Simulation summary

HLE16 predicts that Ga2AlBP4 (Amm2) (-1.5% uniaxial strain along [010]) has a mean high-frequency relative permittivity of 8.322 and a long-wavelength refractive index n_∞ averaged over polarisation directions of 2.885.
rSCAN gives cubic LiPtTaZn (F-43m, cubic) a hole effective mass (harmonic mean over directions) of 0.341 mₑ.